When the reaction SiBr* → Br* + Si* on Mo/Si-terminated tetragonal MoSi2(110) is calculated with RPBE//rev-vdW-DF2 (remark: not checked against measurements), the reaction energy with each species adsorbed separately is -0.43 eV.
When the reaction Al(Cp)* → Al* + (Cp)* on Al/Sc-terminated Al3Sc(111) is calculated with optB88-vdW//rev-vdW-DF2 (remark: this method puts whole depositions too far uphill), the reaction energy with each species adsorbed separately is -0.63 eV.
When the reaction O-H* + Hf(NMe2)4 → O-Hf(NMe2)3* + HNMe2 (Hf(NMe2)4 = tetrakis(dimethylamido)hafnium) at a full inhibitor layer of butylphosphonic acid (bound by BuPO3H2 + OH* → PC4H10O3* + H2O; 4.5 per nm²), less one molecule per cell, on hydroxylated monoclinic ZrO$_{2}$($\bar{1}$11) facet bearing 4.5 bridging OH groups per square nanometer (1.33 nm² cell) is calculated with rev-vdW-DF2//r2SCAN+rVV10 (remark: not checked against measurements; the reference layer relaxed to a lower form; the separated products may be too high), the E(separated products) − E(separated reactants) is 1.09 eV.
We ran r2SCAN+rVV10//rev-vdW-DF2 on the reaction cyclo[C(CHCH2)CHCHCHCHCH]* + O* → cyclo[C(CHCH)CHCHCHCHCH]* + OH* on Ru(10-15) (remark: not checked against measurements) and found that its reaction energy with each species adsorbed separately is 0.24 eV.
We ran optB88-vdW//r2SCAN+rVV10 on the reaction HfCl4 → HfCl3* + Cl* at a full inhibitor layer of HCOOH (bound by HCOOH + OH* → CHO2* + H2O; 6.7 per nm²), less one molecule per cell, on amorphous HfO$_{2}$ surface bearing 6.7 OH groups per nm² (1.19 nm² cell) (remark: not checked against measurements; one patch of a glass that a learned potential made; other bonds change too) and found that its adsorbed-product state energy with respect to the isolated reactants is -1.60 eV.
We ran rev-vdW-DF2//r2SCAN+rVV10 on the reaction O-SiMe2(NMe2)* + OH → O-SiMe(NMe2)(OH)* + Me (ligand's substitution by a radical; following O-H* + SiMe2(NMe2)2 → O-SiMe2(NMe2)* + HNMe2; the grafted Si is bonded to one O of the surface) on silanol-terminated SiO$_{2}$(101) in the α-cristobalite structure, α$_{OH}$ = 4.9 OH/nm² (single silanols only) (1.63 nm² cell) (remark: not checked against measurements) and found that its E(separated products) − E(separated reactants) is -1.90 eV.
When MoHO$_{2}$Br(ads) → MoO$_{2}$Br(ads) + H(ads) on the Mo(110) surface is calculated with RPBE//rev-vdW-DF2 (remark: this method puts whole depositions too far uphill), the reaction energy with each species adsorbed separately is -0.25 eV.
When the reaction Mo(MeCp)(CO)2(NO) → Mo(MeCp)(CO)(NO)* + CO (Mo(MeCp)(CO)2(NO) = dicarbonyl(methylcyclopentadienyl)(nitrosyl)molybdenum) at a full inhibitor layer of acetic acid (bound by AcOH + NH2* → C2H3O2* + NH3; 4.3 per nm²) on a-Si$_{3}$N$_{4}$ surface bearing 4.3 NH$_{2}$ groups and 4.3 NH groups per nm² (1.16 nm² cell) is calculated with HSE06-D3(BJ)//r2SCAN+rVV10 (remark: not checked against measurements; its edge-sharing tetrahedra may be unusually reactive; one patch of a glass that a learned potential made; the slab has a lower form), the adsorbed-product state energy with respect to the isolated reactants is 1.09 eV and the E(separated products) − E(separated reactants) is 1.30 eV.
When RhH(PF$_{3}$)$_{4}$* → RhH(PF$_{3}$)$_{3}$* + PF$_{3}$* on Si-terminated RhSi(011) (MnP-type, b < a < c) is calculated with optB88-vdW//rev-vdW-DF2 (remark: this method puts whole depositions too far uphill), the reaction energy with each species adsorbed separately is -2.16 eV.
When the reaction SiH2N(C(CH3)(NCH3))(CH3)* → SiHN(C(CH3)(NCH3))(CH3)* + H* on Ni-terminated δ-Ni2Si(100) (axes b < a < c) is calculated with optB88-vdW//rev-vdW-DF2 (remark: not checked against measurements), the reaction energy with each species adsorbed separately is 0.16 eV.
When the reaction Hf(cyclo[CCHCHCHCH])* → Hf* + cyclo[CCHCHCHCH]* on Si-terminated HfSi(210) (axes b < c < a) is calculated with rev-vdW-DF2 (remark: this method puts whole depositions too far uphill), the reaction energy with each species adsorbed separately is 1.18 eV.
We ran r2SCAN+rVV10//rev-vdW-DF2 on the step Hf(HN(CH$_{3}$)$_{2}$)(NH$_{2}$)* → Hf(NH$_{2}$)* + HN(CH$_{3}$)$_{2}$* on the Hf/N-terminated HfN(100) surface (remark: this method puts whole depositions too far uphill; the program warned about an electronic state) and found that its reaction energy with each species adsorbed separately is 0.02 eV.